compound; space group; case; theory; remark; result
Ni5Sn; R32, rhombohedral; neutral missing nickel atom (next to 10 Ni and 2 Sn), 24-atom cell; PBEsol+DMFT; -; "largest lasting magnetic moment of any d shell in the paramagnetic regime 0.274 μ_B; largest unscreened (instantaneous) d-shell local moment 1.025 μ_B"
CaTiF6; C2/m, monoclinic; yttrium atom occupying a calcium lattice site, 1 in 4; PBEsol+DMFT; doubtful: the run may have ended in a false, metastable or unconverged electronic or spin state; "largest lasting magnetic moment of any d shell in the paramagnetic regime 0.000 μ_B; largest unscreened (instantaneous) d-shell local moment 0.896 μ_B"
CuSnZnMnSe4; C2, monoclinic; -; PBEsol+DMFT; -; "largest lasting magnetic moment of any d shell in the paramagnetic regime 4.312 μ_B; largest unscreened (instantaneous) d-shell local moment 4.371 μ_B"
FePt8; I4/mmm, tetragonal; (110) surface plane, 11.7 Å film; PBEsol+DMFT; -; "largest lasting magnetic moment of any d shell in the paramagnetic regime 2.976 μ_B; largest unscreened (instantaneous) d-shell local moment 3.105 μ_B"
BeY3CrS7; P63, hexagonal; bromine atom occupying a sulfur lattice site (site 2 of 3), 1 in 14; PBEsol+DMFT; not the ground state; "largest lasting magnetic moment of any d shell in the paramagnetic regime 3.838 μ_B; largest unscreened (instantaneous) d-shell local moment 3.958 μ_B"
Cu2Al2SSe3; C2; Co substituting for Cu, 25% Co; PBEsol+DMFT; -; "largest lasting magnetic moment of any d shell in the paramagnetic regime 1.923 μ_B; largest unscreened (instantaneous) d-shell local moment 1.981 μ_B"
Ti2Ni5Pd; I4/mmm, tetragonal; -; PBEsol+DMFT; -; "largest lasting magnetic moment of any d shell in the paramagnetic regime 0.108 μ_B; largest unscreened (instantaneous) d-shell local moment 1.612 μ_B; m*/m_band 1.209"
ScNbP; Pnma, orthorhombic; (001) surface plane, 12.3 Å film; PBEsol+DMFT; -; "largest lasting magnetic moment of any d shell in the paramagnetic regime 0.161 μ_B; largest unscreened (instantaneous) d-shell local moment 1.755 μ_B; m*/m_band 1.056"
CoNi3Cu2; P-3m1, trigonal; -; PBEsol+DMFT; -; "largest lasting magnetic moment of any d shell in the paramagnetic regime 1.328 μ_B; largest unscreened (instantaneous) d-shell local moment 1.744 μ_B; m*/m_band 3.088"
Na2H2Ni3P2O10; P-1, triclinic; arsenic atom occupying an oxygen lattice site (site 3 of 4), 1 in 20; PBEsol+DMFT; -; "largest lasting magnetic moment of any d shell in the paramagnetic regime 1.881 μ_B; largest unscreened (instantaneous) d-shell local moment 1.912 μ_B"
Fe3AuO; Cmcm, orthorhombic; boron atom occupying an oxygen lattice site, 1 in 6; PBEsol+DMFT; -; "largest lasting magnetic moment of any d shell in the paramagnetic regime 2.853 μ_B; largest unscreened (instantaneous) d-shell local moment 2.982 μ_B"
Ir3Pt2Ni; P-1, triclinic; -; PBEsol+DMFT; -; "largest lasting magnetic moment of any d shell in the paramagnetic regime 0.198 μ_B; largest unscreened (instantaneous) d-shell local moment 1.048 μ_B; m*/m_band 1.156"
Y3Co2Ni; P4/mmm, tetragonal; (110) surface plane, 7.0 Å film; PBEsol+DMFT; -; "largest lasting magnetic moment of any d shell in the paramagnetic regime 0.680 μ_B; largest unscreened (instantaneous) d-shell local moment 1.542 μ_B; m*/m_band 1.813"
IrRhCoAl3; P4mm, tetragonal; (110) surface plane, 6.2 Å film; PBEsol+DMFT; -; "largest lasting magnetic moment of any d shell in the paramagnetic regime 0.366 μ_B; largest unscreened (instantaneous) d-shell local moment 1.425 μ_B; m*/m_band 1.351"
Cr8BC3; C2, monoclinic; -; PBEsol+DMFT; -; "largest lasting magnetic moment of any d shell in the paramagnetic regime 0.182 μ_B; largest unscreened (instantaneous) d-shell local moment 1.902 μ_B; m*/m_band 1.241"
Mn4FePt3; Pmmm, orthorhombic; -; PBEsol+DMFT; -; "largest lasting magnetic moment of any d shell in the paramagnetic regime 3.787 μ_B; largest unscreened (instantaneous) d-shell local moment 3.910 μ_B"
β-Ga2Se3; -; copper atom occupying a gallium lattice site (site 2 of 2), 1 in 12; PBEsol+DMFT; -; "largest lasting magnetic moment of any d shell in the paramagnetic regime 0.006 μ_B; largest unscreened (instantaneous) d-shell local moment 0.235 μ_B"
FeZn13; C2/m; Ga substituting for Zn (site 1 of 5), 7.69% Ga; PBEsol+DMFT; -; "largest lasting magnetic moment of any d shell in the paramagnetic regime 0.247 μ_B; largest unscreened (instantaneous) d-shell local moment 1.659 μ_B"
FeGa; R-3m, rhombohedral; copper atom occupying an iron lattice site (site 1 of 3), 1 in 13; PBEsol+DMFT; -; "largest lasting magnetic moment of any d shell in the paramagnetic regime 1.642 μ_B; largest unscreened (instantaneous) d-shell local moment 2.243 μ_B"
beta-WO3; Pbcn, orthorhombic; ruthenium atom occupying a tungsten lattice site, 1 in 8; PBEsol+DMFT; -; "largest lasting magnetic moment of any d shell in the paramagnetic regime 1.309 μ_B; largest unscreened (instantaneous) d-shell local moment 1.975 μ_B"
Fe4Co3Pd; I4/mmm, tetragonal; (100) surface plane, 3.8 Å film; PBEsol+DMFT; -; "largest lasting magnetic moment of any d shell in the paramagnetic regime 2.697 μ_B; largest unscreened (instantaneous) d-shell local moment 2.858 μ_B"
VInF3; Pm-3m; Mo substituting for V, 1 in 6; PBEsol+DMFT; -; "largest lasting magnetic moment of any d shell in the paramagnetic regime 2.954 μ_B; largest unscreened (instantaneous) d-shell local moment 2.995 μ_B"
HfMnIr2; Fm-3m; (110) surface, 6.7 Å film; PBEsol+DMFT; -; "largest lasting magnetic moment of any d shell in the paramagnetic regime 4.106 μ_B; largest unscreened (instantaneous) d-shell local moment 4.188 μ_B"
WAl4; P1, triclinic; cobalt atom occupying an aluminum lattice site (site 5 of 7), 1 in 24; PBEsol+DMFT; -; "largest lasting magnetic moment of any d shell in the paramagnetic regime 0.376 μ_B; largest unscreened (instantaneous) d-shell local moment 1.432 μ_B"